Calculated properties

YH2Cl in P6/mmm by HSE06 => calculated widest gap near the Fermi level 1.179 eV, calculated gap between filled and empty levels 1.179 eV
SC16 gallium arsenide, chlorine replacing arsenic, sublattice concentration 1/16 by HSE06 => calculated widest gap near the Fermi level 0.503 eV, calculated gap between filled and empty levels 0.503 eV; vs experiment: undoped GaAs (phase not stated): band gap 1.42 eV (298 K, direct, intrinsic)